DFT results

HISS run on H_i in a-Sn-Zn-O (Sn:Zn = 1:2), EF at CBM, ½H2 as reference state, 154-atom structure no. 2 (remark: a learned potential made the glass; the activation energy is too high, to judge by measurements on In-Ga-Zn oxides) finished: combined formation (lowest) and long-range migration energy, E_f + Eb, in the +1 charge state = 0.56 eV
DD-PBE0 run on H_i in a-In-Hf-O (In:Hf = 5:1), EF at CBM, ½H2 as reference state, 155-atom structure no. 2 (remark: a learned potential made the glass; the activation energy is too high, to judge by measurements on In-Ga-Zn oxides) finished: combined formation (lowest) and long-range migration energy, E_f + Eb, in the +1 charge state = 0.61 eV
DFT (r2SCAN) run on interstitial H in amorphous Ga-Zn oxide (Ga:Zn = 1:5), 150-atom sample no. 7, Fermi level at the conduction band minimum, against ½H2 (remark: a learned potential made the glass; the activation energy is too high, to judge by measurements) finished: combined formation (lowest) and long-range migration energy, E_f + Eb, in the +1 charge state = 0.12 eV
HISS run on H_int in a-InGaSnZnO, In:Ga:Sn:Zn = 2:1:1:2, EF at CBM, ½H2 as reference state, 145-atom structure no. 2 (remark: a learned potential made the glass; the activation energy is too high, to judge by measurements on In-Ga-Zn oxides) finished: combined formation (lowest) and long-range migration energy, E_f + Eb, in the +1 charge state = 0.62 eV
HISS run on interstitial H in amorphous In-Ga-Zn-O with an In:Ga:Zn atomic ratio of 3:1:1, EF at CBM, ½H2 as reference state, 168-atom structure no. 8 (remark: a learned potential made the glass; the activation energy is too high, to judge by measurements) finished: combined formation (lowest) and long-range migration energy, E_f + Eb, in the +1 charge state = 0.19 eV
HSE06 (relaxed in HSE06) run on H_i in a-In-Si-O (In:Si = 5:1), averaged across samples, EF at the CBM, relative to half the H2 energy (remark: a learned potential made the glass; the activation energy is too high, to judge by measurements on In-Ga-Zn oxides) finished: combined formation (lowest) and long-range migration energy, E_f + Eb, in the +1 charge state = 0.07 eV
DFT (r2SCAN) run on H_i in a-In-Sn-O (In:Sn = 9:1), EF at CBM, ½H2 as reference state, 153-atom structure no. 2 (remark: a learned potential made the glass; the activation energy is too high, to judge by measurements on In-Ga-Zn oxides) finished: combined formation (lowest) and long-range migration energy, E_f + Eb, in the +1 charge state = -0.64 eV
DFT (r2SCAN) run on interstitial H in amorphous In-Ga-Zn-O with an In:Ga:Zn atomic ratio of 2:1:3, EF at CBM, ½H2 as reference state, 162-atom structure no. 1 (remark: a learned potential made the glass; the activation energy is too high, to judge by measurements) finished: combined formation (lowest) and long-range migration energy, E_f + Eb, in the +1 charge state = -0.19 eV
hybrid DFT (HSE06) run on H_i in a-In-W-O (In:W = 5:1), EF at CBM, ½H2 as reference state, 165-atom structure no. 3 (remark: a learned potential made the glass; the activation energy is too high, to judge by measurements on In-Ga-Zn oxides) finished: combined formation (lowest) and long-range migration energy, E_f + Eb, in the +1 charge state = 0.48 eV
HSE06 (relaxed in HSE06) run on hydrogen interstitial in a-InGaZnO4, EF at CBM, ½H2 as reference state, 168-atom structure no. 5 (remark: a learned potential made the glass; the activation energy is too high, to judge by measurements) finished: combined formation (lowest) and long-range migration energy, E_f + Eb, in the +1 charge state = 0.26 eV
HSE06 (relaxed in HSE06) run on interstitial H in amorphous In-Ga-Zn oxide (In:Ga:Zn = 2:1:2), mean over samples, Fermi level at the conduction band minimum, against ½H2 (remark: a learned potential made the glass; the activation energy is too high, to judge by measurements) finished: combined formation (lowest) and long-range migration energy, E_f + Eb, in the +1 charge state = 0.06 eV
hybrid DFT (HSE06) run on interstitial H in amorphous In-Sn-Zn-O with an In:Sn:Zn atomic ratio of 4:1:1, averaged across samples, EF at the CBM, relative to half the H2 energy (remark: a learned potential made the glass; the activation energy is too high, to judge by measurements on In-Ga-Zn oxides) finished: combined formation (lowest) and long-range migration energy, E_f + Eb, in the +1 charge state = -0.24 eV